compound & space group & system & method & valence band maximum below the vacuum level [eV] \\
\hline
CsAuCl4(0 0 1) & C2/c, monoclinic & terminated by a half layer of Cs, with Cl beneath, from the bulk band edges & hybrid DFT (HSE06) & 7.02 \\